First-principles data

1. trigonal bismuth manganese oxynitrate (Bi3Mn4O12(NO3)) (No. 149): r2SCAN+U+rVV10 shifted to the HSE06 gap refractive index at long wavelengths 2.40, electronic permittivity 5.78, refractive index at 589 nm 2.57, birefringence at long wavelengths 0.138, birefringence at 589 nm 0.152, onset of direct absorption at 1 per μm 2.63 eV
2. trigonal Tl3Mn2VF9 (No. 164): r2SCAN+U shifted to the HSE06 gap refractive index at long wavelengths 1.79, electronic permittivity 3.21, refractive index at 589 nm 1.83, birefringence at long wavelengths 0.001, birefringence at 589 nm 0.002, onset of direct absorption at 1 per μm 3.57 eV